Simulation summary

perovskite compound PbTiO3, (111) film, 0% equibiaxial in-plane strain, Cm phase, pseudocubic axes labelled so that a ≤ b ≤ c, single-domain at 0 K and fixed strain / DFT (PBEsol) (remark: the same calculation in r2SCAN+rVV10 missed its lab check; the cell is polar, so this may be a frozen ferroelectric's response) / ΔD/(ε_0 ΔE) normal to the film between E = ±1 MV/cm 208 / field-induced polarization perpendicular to the film at 1 MV/cm, for the stiffer field polarity 13.68 μC cm⁻² / energy-storage density W at 1 MV/cm normal to the film in the stiffer sense 6.03 J/cm³
BaTiO3 in the perovskite structure with 1 La and 1 Al substituting for Ba and Ti, respectively, per 8 f.u., constant-strain, single-domain values at 0 K for one stress-free quasirandom R3m structure, pseudocubic axes ordered a ≤ b ≤ c / DFT (PBEsol) (remark: the same calculation in r2SCAN+rVV10 missed its lab check; seems to include a switch that may be irreversible; the cell is polar, so this may be a frozen ferroelectric's response) / large-signal permittivity along c over ±1 MV/cm 219 / field-induced polarization at 1 MV/cm along c (stiffer field polarity) 6.56 μC cm⁻² / stored energy density U for a 1 MV/cm field in the less polarizable sense of the c axis 2.99 J/cm³ / change in c-axis polarization on applying 1 MV/cm along c with the softer polarity 32.08 μC cm⁻² / W_st at 1 MV/cm (field along the softer of ±c) 6.14 J/cm³
CaTiO3 in the perovskite structure with 1 Sr and 1 Hf substituting for Ca and Ti, respectively, per 8 f.u., monodomain at 0 K and constant strain, one unstressed quasi-random configuration, SG P1, pseudocubic lattice parameters a ≤ b ≤ c / DFT-LDA (remark: the same calculation in r2SCAN+rVV10 missed its lab check; the perovskite cell's tilts and polarity may come from its cation order; the cell is polar, so this may be a frozen ferroelectric's response; r2SCAN+rVV10 overestimates undoped CaTiO3's permittivity) / large-signal ε_r (E ∥ a, ±1 MV/cm) 139 / P(1 MV/cm) − P(0) along a in the stiffer sense 12.18 μC cm⁻² / a-axis stored energy density U at 1 MV/cm for the stiffer polarity 5.11 J/cm³ / change in a-axis polarization from 0 to 1 MV/cm for the field polarity with the larger response 12.19 μC cm⁻² / energy storage density at 1 MV/cm along the a axis, in the softer sense 4.70 J/cm³
BaTiO3 perovskite (1 Mg_Ti + 1 O vacancy per 8 f.u.), single-domain Cm phase, lowest-energy configuration sampled, clamped at its stress-free lattice, 0 K, pseudocubic axes ordered a ≤ b ≤ c / r2SCAN+rVV10 with PBEsol's Born charges and ε∞ (remark: this method missed its lab check; seems to include a switch that may be irreversible; the cell is polar, so this may be a frozen ferroelectric's response) / differential permittivity along b averaged over fields from −1 to +1 MV/cm 181 / P_ind along b (E = 1 MV/cm, stiffer sense) 5.07 μC cm⁻² / stored energy density at 1 MV/cm along the b axis for the stiffer field polarity 2.26 J/cm³ / b-axis polarisation at 1 MV/cm relative to zero field (softer sense) 26.75 μC cm⁻² / b-axis energy storage density (ESD) at 1 MV/cm in the softer sense 2.49 J/cm³
anatase-type TiO2 with Ti-site co-doping by 1 Mg and 2 Sb per 16 formula units, lowest-energy config. found, stress = 0, SG C2, ideal anatase axes, a ≤ b, single domain, const. strain, T = 0 K / DFT (PBEsol) (remark: the same calculation in r2SCAN+rVV10 missed its lab check) / differential permittivity along b averaged over fields from −1 to +1 MV/cm 49.3 / P_ind along b (E = 1 MV/cm, stiffer sense) 4.26 μC cm⁻² / stored energy density at 1 MV/cm along the b axis for the stiffer field polarity 2.10 J/cm³ / b-axis polarisation at 1 MV/cm relative to zero field (softer sense) 4.29 μC cm⁻² / b-axis energy storage density (ESD) at 1 MV/cm in the softer sense 2.12 J/cm³
(In, F) co-doped rutile TiO2 with 1 In replacing Ti and 1 F replacing O in 16 formula units, lowest-energy ordering found, stress-free Cm structure, ideal rutile setting with a ≤ b, clamped single-domain response at 0 K / DFT-LDA (remark: the same calculation in r2SCAN+rVV10 missed its lab check; functionals disagree on how polar it is; the cell is polar, so this may be a frozen ferroelectric's response; undoped rutile TiO2 comes out much too soft) / large-signal permittivity along c over ±1 MV/cm 260 / field-induced polarization at 1 MV/cm along c (stiffer field polarity) 21.17 μC cm⁻² / stored energy density U for a 1 MV/cm field in the less polarizable sense of the c axis 8.62 J/cm³ / change in c-axis polarization on applying 1 MV/cm along c with the softer polarity 24.67 μC cm⁻² / W_st at 1 MV/cm (field along the softer of ±c) 9.48 J/cm³
(001) TiO2/SnO2 SL (anatase), 2/1 superlattice, fully relaxed, space group I41/amd, ideal anatase axes with a ≤ b, single domain, 0 K, clamped strain / r2SCAN+rVV10 with PBEsol's Born charges and ε∞ (remark: this method missed its lab check) / dielectric constant κ normal to the layers, averaged over the field range ±1 MV/cm 16.4 / electric-field-induced polarisation along the stacking direction at 1 MV/cm 1.36 μC cm⁻² / energy storage density (ESD) for a cross-plane field of 1 MV/cm 0.68 J/cm³
perovskite BaZrO3 with 2 Y for Ba and 1 Ba vacancy in 8 formula units, lowest arrangement found, stress-free, space group Pmm2, pseudocubic axes a ≤ b ≤ c, single domain at 0 K and fixed strain / DFT-LDA (remark: not checked against measurements) / large-signal permittivity along c over ±1 MV/cm 31.4 / induced polarization along c at 1 MV/cm 2.69 μC cm⁻² / c-axis energy storage density (ESD) at 1 MV/cm 1.35 J/cm³
BaTiO3/BaSnO3 superlattice (perovskite structure, (111) orientation), alternating 3 and 1 cation layers, zero stress, C2, pseudocubic a ≤ b ≤ c, monodomain at 0 K, clamped / DFT (PBEsol) (remark: the same calculation in r2SCAN+rVV10 missed its lab check; functionals disagree on whether it's polar; the cell is polar, so this may be a frozen ferroelectric's response) / dielectric constant κ normal to the layers, averaged over the field range ±1 MV/cm 83.5 / electric-field-induced polarisation along the stacking direction at 1 MV/cm 7.30 μC cm⁻² / energy storage density (ESD) for a cross-plane field of 1 MV/cm 3.30 J/cm³
anatase-type TiO2 with Ti-site co-doping by 1 Dy and 1 Ta per 16 formula units, lowest-energy config. found, stress = 0, SG P1, ideal anatase axes, a ≤ b, single domain, const. strain, T = 0 K / DFT (PBEsol) (remark: the same calculation in r2SCAN+rVV10 missed its lab check; seems to include a switch that may be irreversible; the cell is polar, so this may be a frozen ferroelectric's response) / differential permittivity along b averaged over fields from −1 to +1 MV/cm 85.3 / P_ind along b (E = 1 MV/cm, stiffer sense) 5.22 μC cm⁻² / stored energy density at 1 MV/cm along the b axis for the stiffer field polarity 2.57 J/cm³ / b-axis polarisation at 1 MV/cm relative to zero field (softer sense) 9.71 μC cm⁻² / b-axis energy storage density (ESD) at 1 MV/cm in the softer sense 2.87 J/cm³
SrHfO3 (perovskite, 8 f.u. cell, 1 Ge in place of Hf), zero-stress R-3 structure, a_pc ≤ b_pc ≤ c_pc, single domain, fixed strain, T = 0 K / r2SCAN+rVV10 with PBEsol's Born charges and ε∞ (remark: not checked against measurements; functionals give different space groups) / large-signal permittivity along c over ±1 MV/cm 31.0 / induced polarization along c at 1 MV/cm 2.66 μC cm⁻² / c-axis energy storage density (ESD) at 1 MV/cm 1.33 J/cm³
anatase TiO2 with 4 P_Ti + 1 Ti vacancy per 16 f.u., lowest-energy config. found, stress = 0, SG P1, ideal anatase axes, a ≤ b, single domain, const. strain, T = 0 K / DFT-LDA (remark: the same calculation in r2SCAN+rVV10 missed its lab check) / large-signal ε_r (E ∥ a, ±1 MV/cm) 26.8 / P(1 MV/cm) − P(0) along a in the stiffer sense 2.26 μC cm⁻² / a-axis stored energy density U at 1 MV/cm for the stiffer polarity 1.12 J/cm³ / change in a-axis polarization from 0 to 1 MV/cm for the field polarity with the larger response 2.30 μC cm⁻² / energy storage density at 1 MV/cm along the a axis, in the softer sense 1.14 J/cm³
BaTiO3/CaTiO3 superlattice (perovskite structure, (111) orientation), 2 and 2 cation planes in turn, stress-free, space group R3, pseudocubic axes a ≤ b ≤ c, single domain at 0 K and fixed strain / DFT (PBEsol) (remark: the same calculation in r2SCAN+rVV10 missed its lab check; the cell is polar, so this may be a frozen ferroelectric's response) / dielectric constant κ normal to the layers, averaged over the field range ±1 MV/cm 46.9 / polarization induced by 1 MV/cm normal to the layers, in the stiffer sense 3.66 μC cm⁻² / energy storage density at E = 1 MV/cm perpendicular to the layers, stiffer sense of the field 1.76 J/cm³ / polarization change ΔP from a field of 1 MV/cm perpendicular to the layers, in the softer sense 4.48 μC cm⁻² / energy density stored under 1 MV/cm along the superlattice normal, softer sense 2.33 J/cm³
perovskite (BaTiO3)_8 cell with In occupying 1 and Ta occupying 1 of the Ti positions, single-domain Cm phase, lowest-energy configuration sampled, clamped at its stress-free lattice, 0 K, pseudocubic axes ordered a ≤ b ≤ c / DFT-LDA (remark: the same calculation in r2SCAN+rVV10 missed its lab check; seems to include a switch that may be irreversible; the cell is polar, so this may be a frozen ferroelectric's response) / differential permittivity along b averaged over fields from −1 to +1 MV/cm 176 / P_ind along b (E = 1 MV/cm, stiffer sense) 5.28 μC cm⁻² / stored energy density at 1 MV/cm along the b axis for the stiffer field polarity 2.47 J/cm³ / b-axis polarisation at 1 MV/cm relative to zero field (softer sense) 25.78 μC cm⁻² / b-axis energy storage density (ESD) at 1 MV/cm in the softer sense 2.95 J/cm³
rock-salt CaO with 1 Ba for Ca in 16 formula units, stress-free, space group Im-3m, pseudocubic axes a ≤ b ≤ c, single domain at 0 K and fixed strain / DFT (PBEsol) (remark: not checked against measurements) / large-signal permittivity along c over ±1 MV/cm 19.7 / induced polarization along c at 1 MV/cm 1.65 μC cm⁻² / c-axis energy storage density (ESD) at 1 MV/cm 0.83 J/cm³
anatase cell of 16 TiO2 units with 1 of its titanium atoms replaced by carbon, stress-free, space group P1, the ideal anatase cell's axes a ≤ b, single domain at 0 K and fixed strain / DFT-LDA (remark: the same calculation in r2SCAN+rVV10 missed its lab check; the cell is polar, so this may be a frozen ferroelectric's response) / differential permittivity along b averaged over fields from −1 to +1 MV/cm 45.4 / P_ind along b (E = 1 MV/cm, stiffer sense) 3.88 μC cm⁻² / stored energy density at 1 MV/cm along the b axis for the stiffer field polarity 1.93 J/cm³ / b-axis polarisation at 1 MV/cm relative to zero field (softer sense) 3.98 μC cm⁻² / b-axis energy storage density (ESD) at 1 MV/cm in the softer sense 1.99 J/cm³
(Lu, F) co-doped rutile TiO2 with 1 Lu replacing Ti and 1 F replacing O in 16 formula units, lowest-energy ordering found, stress-free Cm structure, ideal rutile setting with a ≤ b, clamped single-domain response at 0 K / DFT (PBEsol) (remark: the same calculation in r2SCAN+rVV10 missed its lab check; the rutile cell can't hold a distortion that may lower it; seems to include a switch that may be irreversible; the cell is polar, so this may be a frozen ferroelectric's response; undoped rutile TiO2 comes out much too soft) / large-signal permittivity along c over ±1 MV/cm 389 / field-induced polarization at 1 MV/cm along c (stiffer field polarity) 32.20 μC cm⁻² / stored energy density U for a 1 MV/cm field in the less polarizable sense of the c axis 6.90 J/cm³ / change in c-axis polarization on applying 1 MV/cm along c with the softer polarity 36.52 μC cm⁻² / W_st at 1 MV/cm (field along the softer of ±c) 7.54 J/cm³
BaZrO3 in the perovskite structure with 1 La and 1 N substituting for Ba and O, respectively, per 8 f.u., minimum-energy configuration among those sampled, fully optimized, P1 symmetry, a ≤ b ≤ c in pseudocubic notation, monodomain, clamped-cell response at 0 K / DFT-LDA (remark: not checked against measurements; functionals disagree on whether it's polar; the cell is polar, so this may be a frozen ferroelectric's response) / differential permittivity along b averaged over fields from −1 to +1 MV/cm 60.8 / P_ind along b (E = 1 MV/cm, stiffer sense) 4.46 μC cm⁻² / stored energy density at 1 MV/cm along the b axis for the stiffer field polarity 2.09 J/cm³ / b-axis polarisation at 1 MV/cm relative to zero field (softer sense) 6.14 μC cm⁻² / b-axis energy storage density (ESD) at 1 MV/cm in the softer sense 2.45 J/cm³
a (101) superlattice of rutile TiO2 and ZrO2, 3 and 1 cation planes in turn, stress-free, space group P21/c, the ideal rutile cell's axes, single domain at 0 K and fixed strain / DFT (PBEsol) (remark: the same calculation in r2SCAN+rVV10 missed its lab check; the rutile cell can't hold a distortion that may lower it; undoped rutile TiO2 comes out much too soft) / dielectric constant κ normal to the layers, averaged over the field range ±1 MV/cm 154 / electric-field-induced polarisation along the stacking direction at 1 MV/cm 13.58 μC cm⁻² / energy storage density (ESD) for a cross-plane field of 1 MV/cm 6.37 J/cm³
rutile TiO2 codoped with 1 B_Ti and 1 Ta_Ti per 16 f.u., most stable configuration found, fully relaxed cell, P1 symmetry, parent rutile axes a ≤ b, monodomain response at 0 K and fixed strain / r2SCAN+rVV10 with PBEsol's Born charges and ε∞ (remark: this method missed its lab check; the rutile cell can't hold a distortion that may lower it; the cell is polar, so this may be a frozen ferroelectric's response; undoped rutile TiO2 comes out much too soft) / large-signal permittivity along c over ±1 MV/cm 155 / field-induced polarization at 1 MV/cm along c (stiffer field polarity) 13.39 μC cm⁻² / stored energy density U for a 1 MV/cm field in the less polarizable sense of the c axis 6.32 J/cm³ / change in c-axis polarization on applying 1 MV/cm along c with the softer polarity 13.88 μC cm⁻² / W_st at 1 MV/cm (field along the softer of ±c) 6.64 J/cm³
anatase-type TiO2 with Ti-site co-doping by 3 P and 1 Li per 16 formula units, lowest-energy config. found, stress = 0, SG P1, ideal anatase axes, a ≤ b, single domain, const. strain, T = 0 K / DFT (PBEsol) (remark: the same calculation in r2SCAN+rVV10 missed its lab check) / large-signal ε_r (E ∥ a, ±1 MV/cm) 35.6 / P(1 MV/cm) − P(0) along a in the stiffer sense 3.03 μC cm⁻² / a-axis stored energy density U at 1 MV/cm for the stiffer polarity 1.49 J/cm³ / change in a-axis polarization from 0 to 1 MV/cm for the field polarity with the larger response 3.09 μC cm⁻² / energy storage density at 1 MV/cm along the a axis, in the softer sense 1.52 J/cm³
anatase-type TiO2 with Ti-site co-doping by 1 Mg and 1 W per 16 formula units, lowest-energy arrangement found, stress-free, space group Pmm2, ideal anatase cell axes with a ≤ b, single domain at 0 K and fixed strain / DFT (PBEsol) (remark: the same calculation in r2SCAN+rVV10 missed its lab check) / large-signal ε_r (E ∥ a, ±1 MV/cm) 70.8 / dielectric polarisation induced along a by a 1 MV cm⁻¹ field 6.18 μC cm⁻² / energy-storage density W at E = 1 MV/cm (E ∥ a) 2.96 J/cm³
anatase TiO2 with 2 Mg for Ti and 4 Sb for Ti in 12 formula units, lowest arrangement found, stress-free, space group P-1, the ideal anatase cell's axes a ≤ b, single domain at 0 K and fixed strain / r2SCAN+rVV10 with PBEsol's Born charges and ε∞ (remark: this method missed its lab check) / differential permittivity along b averaged over fields from −1 to +1 MV/cm 30.8 / induced polarisation along the b axis at 1 MV/cm 2.63 μC cm⁻² / stored energy density at 1 MV/cm along the b axis 1.31 J/cm³
CaO in the rock-salt structure with Sr occupying 8 of the 16 Ca sites in the cell, monodomain at 0 K and constant strain, one unstressed quasi-random configuration, SG P1, pseudocubic lattice parameters a ≤ b ≤ c / DFT-LDA (remark: not checked against measurements) / large-signal ε_r (E ∥ a, ±1 MV/cm) 21.8 / dielectric polarisation induced along a by a 1 MV cm⁻¹ field 1.84 μC cm⁻² / energy-storage density W at E = 1 MV/cm (E ∥ a) 0.92 J/cm³